DFT results

r²SCAN+rVV10 run on InTeCl in P213 finished: pressure coefficient of the mean refractive index = 22.20 10⁻³ per GPa, maximum acousto-optic figure of merit M2 for longitudinal waves = 83.74 10⁻¹⁵ s³/kg, maximum Brillouin figure of merit n⁷p²/(ρv) = 1453.9 10⁻⁹ m² s/kg
r²SCAN+rVV10 run on trigonal Ca2H2(CN2) in P-3m1 finished: pressure coefficient of the mean refractive index = 5.55 10⁻³ per GPa, maximum acousto-optic figure of merit M2 for longitudinal waves = 1.81 10⁻¹⁵ s³/kg, maximum Brillouin figure of merit n⁷p²/(ρv) = 549 10⁻⁹ m² s/kg
r²SCAN+rVV10 run on B1 potassium fluoride finished: pressure coefficient of the mean refractive index = 6.30 10⁻³ per GPa, maximum stress-optic coefficient = 3.6 per TPa, maximum acousto-optic figure of merit M2 for longitudinal waves = 1.23 10⁻¹⁵ s³/kg, maximum Brillouin figure of merit n⁷p²/(ρv) = 38.5 10⁻⁹ m² s/kg
r²SCAN+rVV10 run on monoclinic CaGeP2S6 in P21 finished: pressure coefficient of the mean refractive index = 61.25 10⁻³ per GPa, maximum stress-optic coefficient = 51.62 per TPa, maximum acousto-optic figure of merit M2 for longitudinal waves = 230.62 10⁻¹⁵ s³/kg, maximum Brillouin figure of merit n⁷p²/(ρv) = 3413 10⁻⁹ m² s/kg